Calculated properties

formula & space group & system & theory & result \\
\hline
Nb & - & substitutional barium dopant (Ba$_{Nb}$), 6.25% Ba & WC & DOS near E$_F$ (about ±0.4 eV) 1.331 states/eV per atom \\
Ta2NbWS8 & P-6m2 & neutral H interstitial, 36-atom cell & HSE06+D3(BJ) & DOS near E$_F$ (about ±0.4 eV) 0.362 states/eV per atom \\
In$_2$PtSc & C2/m & neutral oxygen at an interstitial site (O$_{i}$), 32-atom cell & WC & DOS near E$_F$ (about ±0.4 eV) 0.459 states/eV per atom \\
Sr2Zn3InAl4 & P-4m2 & - & DFT-HSE06 & DOS near E$_F$ (about ±0.4 eV) 0.278 states/eV per atom \\
Zr$_2$Hf$_3$S$_6$Te$_4$ & P1 & neutral tellurium-site vacancy (V$_{Te}$) (site 3 of 4), 30-atom cell & DFT-r2SCAN & DOS near E$_F$ (about ±0.4 eV) 0.384 states/eV per atom \\
CaMnRuSi2 & I-4m2 & Al substituting for Si, 1 in 10 & r2SCAN+rVV10 & DOS near E$_F$ (about ±0.4 eV) 0.492 states/eV per atom; near-E$_F$ spin polarization -16.36 %; net magnetic moment of the simulation cell (spin only) 13.96 Bohr magnetons; maximum local spin moment 3.252 Bohr magnetons \\
Cr$_2$Se$_3$ & P$\bar{3}$1c & chromium-site titanium (Ti$_{Cr}$) (site 2 of 3), 1 in 16 & DFT-r2SCAN & DOS near E$_F$ (about ±0.4 eV) 0.177 states/eV per atom; near-E$_F$ spin polarization 95.20 %; net magnetic moment of the simulation cell (spin only) 46 Bohr magnetons; maximum local spin moment 3.181 Bohr magnetons \\
IrPt & P4/nmm & - & r2SCAN+D3(BJ)-ATM+SOC & DOS near E$_F$ (about ±0.4 eV) 1.075 states/eV per atom \\
BiSnAu & F$\bar{4}$3m & - & DFT-HSE06 & DOS near E$_F$ (about ±0.4 eV) 0.341 states/eV per atom \\
CdMg$_2$S$_2$Te & Cm & - & DFT-r2SCAN & DOS near E$_F$ (about ±0.4 eV) 0.066 states/eV per atom \\
CaIr4Zn8 & I4/mmm & Au substituting for Ir, 6.25% Au & DFT-r2SCAN & DOS near E$_F$ (about ±0.4 eV) 0.342 states/eV per atom \\
Au3Cu & Pm-3m & Cd substituting for Au, 1 in 24 & TM & DOS near E$_F$ (about ±0.4 eV) 0.307 states/eV per atom \\